Computed values

At the r2SCAN meta-GGA level, AlMg2Zn3 (R-3m) shows a permittivity at 633 nm (ε1) of -30 and a permittivity at 633 nm (ε2) of 27.
At the r2SCAN meta-GGA level, B2Ba2CaPt7 (R-3m) (remark: metallic, and in good metals electrons carry most of the heat) shows a bulk over shear modulus of 2.41, a longitudinal sound speed of 3.92 km/s, a transverse sound speed of 2.03 km/s, a mean sound speed of 2.27 km/s, a Debye temperature of 258 K and a minimum lattice thermal conductivity of 0.65 W/(m K).
According to r2SCAN meta-GGA, SnY2Zn3 (Pmm2) has a permittivity at 633 nm (ε1) of -2.0 and a permittivity at 633 nm (ε2) of 14.
At the r2SCAN meta-GGA level, SrMgAu2Zn2 (P-3m1) shows a field gradient Vzz (Sr) of -3.64 ×10²¹ V/m², a field gradient's asymmetry (Sr) of 0.00, a quadrupole coupling size (Sr) of 26.9 MHz, a highest NQR line (Sr) of 4.48 MHz, a field gradient Vzz (Mg) of 0.71 ×10²¹ V/m² and a field gradient's asymmetry (Mg) of 0.00.
According to r²SCAN+rVV10, K2Sb2SeTe3 (P1) has a formation energy of -0.64 eV per atom.
At the r²SCAN shifted to the HSE06 gap level, Ba3O26Si4Ta6 (P-62m) shows an onset of direct absorption at 1 per μm of 5.15 eV, a computed onset above band gap of 0.49 eV, an onset of direct absorption at 10 per μm of 5.42 eV, a direct absorption at 589 nm of 0.00 per μm and an efficiency of an ideal solar cell 0.5 μm thick by direct absorption of 0.0 %.
According to r²SCAN+U+rVV10, C20H28MnNa2O26 (C2/m) has a magnetisation of 0.081 T.
According to r2SCAN meta-GGA, La6Rh2Sn (C2/m) has a width of hyperbolic range of 0.00 eV and a mean interband ε2 from 800 to 2500 nm of 40.